Calculated properties

Within r2SCAN, a Zn atom (bonded to 4 O; 3.40 Å from the defect) at interstitial H (charge +1; as a hydroxyl; nearest metals Ga at 2.4 Å, In at 2.6 Å, Zn at 2.8 Å, Ga at 3.2 Å and Zn at 3.3 Å) in a-InGaZnO4 (low density, 4.75 g/cc) (remark: such values missed their lab check; a learned potential made the glass) is found to have a ⁶⁷Zn C_Q of 13.5 MHz and a η (EFG) of 0.66.